formula	symmetry	case	functional	surface energy [J/m²]
Sc2Si3	Fdd2, orthorhombic	(1 0 0) facet, 4.5 Å film	r2SCAN	1.2